First-principles data

Formula  Space group  Theory  Hole eff. mass (directional harmonic avg.) [m0]
AlB2N3  Imm2  PBE+D3(BJ)  0.751